Simulation summary

When an In atom (bonded to 6 O; to 5 O without the defect; 3.44 Å from the defect) at an O vacancy holding one H (charge +1; as H on metal; the missing O was bonded to 3 Ga; nearest metals Ga at 1.9 Å, Ga at 1.9 Å, Ga at 2.6 Å, In at 3.2 Å and Ga at 3.3 Å) in amorphous In-Ga oxide (In:Ga = 1:2) is calculated with HSE06 on r²SCAN geometries (remark: such values missed their lab check, which had only other elements; a learned potential made the glass), the quadrupole coupling constant C_Q of ¹¹⁵In is -156 MHz. When an In atom (bonded to 6 O; to 5 O without the defect; 2.51 Å from the defect) at interstitial H (charge -1; as a hydroxyl; nearest metals In at 2.4 Å, Ga at 2.5 Å, In at 2.5 Å, In at 2.6 Å and Zn at 2.7 Å) in amorphous In-Ga-Zn oxide (In:Ga:Zn = 4:1:1) is calculated with LAK on r²SCAN geometries (remark: such values missed their lab check, which had only other elements; a learned potential made the glass; it may ionize in a larger cell; metals trap two of the electrons, and in HSE06 such forms are almost never as stable as charge +1; includes a lasting rearrangement of the glass), the quadrupole coupling constant C_Q of ¹¹⁵In is -258 MHz. We ran r²SCAN-D4//ωB97X-D3(BJ) on Al(CH3)2Cl + HBr → Al(CH3)2Br + HCl (gas-phase protonolysis) (remark: the same calculation in ωB97M-V missed its lab check on activation energies; the saddle lies below the separated products) and found that its enthalpy of the singlet transition state relative to the separated reactants at 298 K is -31.2 kJ/mol. When a single Rh adatom on the Hf(0001) surface is calculated with RPBE (remark: the same calculation in r2SCAN+rVV10 missed its lab check on barriers; the slab's magnetism may be an artefact), the surface migration energy by the hopping mechanism, easiest direction is 0.328 eV. When Ti_i in hafnium oxide (P4_2/nmc) (chemical potentials referenced to the elemental phases) is calculated with HSE06 (remark: a lower state may be missing; a hybrid suits this metal reservoir poorly; not checked against measurements), the defect formation energy E^f for a mid-gap Fermi level is -0.42 eV. When an As atom (bonded to 3 H, and to Ga of the surface) of intact adsorbed AsH3 on clean (110)-oriented GaAs surface (surface concentration Γ = 0.74 nm⁻²) is calculated with PBEsol ΔSCF on r²SCAN+rVV10 geometries (remark: its lab check passed, but had no case like this; its calibration, in a metal, may not carry over), the As 3d5/2 core ionization energy (relative to the vacuum level of the surface with no adsorbate, calibrated using one experimental peak) is 47.98 eV. We ran r²SCAN on Ag_Al in Al7BN8 (Cm) (atomically ordered alloy, substitution at the 4b Wyckoff site, 4 neighbouring N atoms, average site–N distance 1.90 Å) and found that its nearest-neighbour Ag–N distance, charge state -2 is 2.17 Å and its Ag off-site displacement, q = -2 is 0.30 Å. When an O atom (bonded to 2 In and 2 Zn; 2.65 Å from the defect) at an O vacancy (charge 0; the missing O was bonded to 3 In and 1 Zn; nearest metals In at 1.2 Å, In at 2.2 Å, In at 2.4 Å, Zn at 2.6 Å and In at 3.6 Å) in amorphous InZnO_x (In/Zn = 2/1) is calculated with LAK on r²SCAN geometries (remark: such values missed their lab check; a learned potential made the glass; it may ionize in a larger cell), the ¹⁷O C_Q is 2.42 MHz. We ran RPBE on rescaled PBEsol geometries on cleavage fracture on a (0001) plane decorated with Pt_Co substitutional defects in cobalt (P6_3/mmc) (Γ_Pt = 4.78 nm⁻² (1 per 4 primitive 2D cells), cell charge q = 0, cleaved between atomic planes spaced by 1.98 Å) (remark: not checked against measurements) and found that its change in the work of rigid separation from the pure host value, per platinum atom is -0.50 eV, its peak tensile stress in unrelaxed cleavage, approximated by the stress at PBEsol's peak-stress opening is 27.3 GPa and its relative change in maximum cleavage stress compared with the pristine crystal, estimated at the PBEsol peak-stress separation is -5.7 %. We ran r²SCAN molecular dynamics on the recoil ejection of SiO from the surface of Si0.5Ge0.5(100)-(2×1) with one H per dimer atom plus 19.6 additional O per nm² (kick along the outward normal to the group SiO as a whole with ligands that it shared with its neighbours, which has 2 Si-O, 1 Si-Ge and 1 O-Si bonds to the surface and whose Si lies 4.75 Å below the highest atom, 1.22 nm² cell at 0 K, one trajectory after a recoil of 16.37 eV) (remark: may be off, as the trajectory didn't conserve energy well) and found that its maximum attractive force on the departing SiO is 9.57 eV/Å, its distance risen by the SiO when the restoring force peaks is 0.79 Å, its θ of ejected SiO (from the normal, on clearing the surface) is 45 °, its E∥ of SiO as it clears the surface is 0.43 eV, its rotational and vibrational kinetic energy of SiO on leaving the surface is 0.48 eV and its instantaneous kinetic energy of the substrate atoms as the SiO breaks clear is 4.54 eV. We ran PBEsol on r²SCAN geometries on Pt impurity in ditungsten carbide (P-31m) (chemical-potential range limited by precipitation of the pure elements or by vacancies forming spontaneously, without other compounds as competing phases) (remark: the same calculation in r2SCAN missed its lab check) and found that its equilibrium Ea for W-vacancy-assisted diffusion from the ground-state site, W-rich is 4.49 eV and its equilibrium activation energy for diffusion by the W vacancy mechanism, relative to its most stable site (C-rich limit) is 4.38 eV. When interstitial B in Zn4SeS3 (P-43m) (an ordered alloy) is calculated with r²SCAN, the QTAIM charge of the B atom with the defect in the +3 charge state is 1.73 e, the QTAIM charge of the B atom with the defect in the +1 charge state is 0.81 e, the QTAIM charge of the B atom with the defect in the 0 charge state is 0.43 e and the QTAIM charge of the B atom with the defect in the -1 charge state is 0.25 e.